Computed values

Y on BeTe(110) / r2SCAN / interfacial energy γ: -1.33 J/m^2
interface between NiZn and 6H-SiC(000-1) / r2SCAN / interfacial energy γ: 1.32 J/m^2
interface between Pb and Si(001) / r2SCAN / interfacial energy γ: 0.86 J/m^2
LaSe on 4H-SiC(000-1) / r2SCAN / interfacial energy γ: 2.09 J/m^2
YIr2 on CdZnTe2(110) / r2SCAN / interfacial energy γ: 0.25 J/m^2
interface between HfSi and ZnO(10-10) / r2SCAN / interfacial energy γ: -0.02 J/m^2
ZrRu2 on AlGaN2(10-10) / r2SCAN / interfacial energy γ: 1.13 J/m^2
interface between Zn and Si(110) / r2SCAN / interfacial energy γ: 0.85 J/m^2
interface between MoIr3 and InAs(001) / r2SCAN / interfacial energy γ: 1.46 J/m^2
interface between Li and Cd2SeTe(110) / r2SCAN / interfacial energy γ: -3.94 J/m^2
interface between Rh2Si and InAlP2(001) / r2SCAN / interfacial energy γ: 0.94 J/m^2
interface between TiB and CdTe(001) / r2SCAN / interfacial energy γ: 1.33 J/m^2
interface between Y3Si5 and CdTe(110) / r2SCAN / interfacial energy γ: 0.02 J/m^2
interface between CaSi and β-Ga2O3(-201) / r2SCAN / interfacial energy γ: -3.97 J/m^2
Ti on Si(110) / r2SCAN / interfacial energy γ: -1.31 J/m^2
Sc3Si5 on AlGaN2(10-10) / r2SCAN / interfacial energy γ: -0.07 J/m^2
BeAu on AlGaSb2(001) / r2SCAN / interfacial energy γ: 0.70 J/m^2
Zn on GaN(000-1) / r2SCAN / interfacial energy γ: 1.17 J/m^2
interface between CuSe2 and ZnO(000-1) / r2SCAN / interfacial energy γ: 1.00 J/m^2
interface between ScSe and 4H-SiC(0001) / r2SCAN / interfacial energy γ: 1.33 J/m^2
interface between TiN and 3C-SiC(001) / r2SCAN / interfacial energy γ: 2.50 J/m^2
interface between Zr and GaN(000-1) / r2SCAN / interfacial energy γ: -3.89 J/m^2
interface between ScIn3 and ZnO(0001) / r2SCAN / interfacial energy γ: -2.44 J/m^2
interface between HfSi2 and Si(001), with interfacial Ga / r2SCAN / interfacial energy γ: 1.05 J/m^2
interface between LaRh3 and GaN(0001) / r2SCAN / interfacial energy γ: 1.05 J/m^2
interface between RhAs and Si(001) / r2SCAN / interfacial energy γ: 0.11 J/m^2
Ni2Ga3 on 4H-SiC(000-1) / r2SCAN / interfacial energy γ: 2.08 J/m^2
interface between LaPd5 and InGaP2(001) / r2SCAN / interfacial energy γ: -0.49 J/m^2
Pt2Si on GaSb(110) / r2SCAN / interfacial energy γ: 0.58 J/m^2
interface between Be and InGaAs2(110) / r2SCAN / interfacial energy γ: 1.65 J/m^2
interface between Co2Si and BeTe(001) / r2SCAN / interfacial energy γ: 1.80 J/m^2
Pd5In3 on Cd2SeTe(110) / r2SCAN / interfacial energy γ: 0.65 J/m^2